Simulation summary

monoclinic SnZn3S4 (Pm) by rev-vdW-DF2 => E_form -0.6 eV/atom
tetragonal CdSiF6 (P4/mmm) by rev-vdW-DF2 => E_form -2.4 eV/atom
hexagonal PbZnS2 (P-6m2) by vdW-DF-C09 (remark: doubtful: it includes the strain energy of another functional's geometry) => E_form -0.5 eV/atom
orthorhombic HfTaTi2Si4 (Pmmm) by PBEsol => E_form -0.5 eV/atom